Crystal  Symmetry  Case  Theory  Remark  Result
spinel MgV2O4  -  +3% equibiaxial strain in (001), other strain components zero  optB88-vdW  not the ground state  calculated VBM–CBM gap 0.0 eV
hexagonal niobium nickel arsenide (NbNiAs)  P-62m  keeping the MoNiAs lattice  DFT-PBEsol  -  average DOS within approximately ±0.2 eV of the Fermi level 0.566 states/eV per atom